Calculated properties

According to DFT (LDA), Al3NPAs in P3m1 has a mean atomic volume of 17.1 Å^3/atom.
According to PET-MAD-S 1.6 (machine-learned potential), Nb5CN4 in R-3m has an isotropic shear modulus μ (Hill approximation) of 89.26 GPa, an isotropic Young's modulus in the Voigt–Reuss–Hill (VRH) scheme of 241.4 GPa, a single-crystal elastic constant C11 of 386.5 GPa, a single-crystal elastic constant C12 of 195.4 GPa, a single-crystal elastic constant C13 of 235.3 GPa and a single-crystal elastic constant C33 of 343.1 GPa.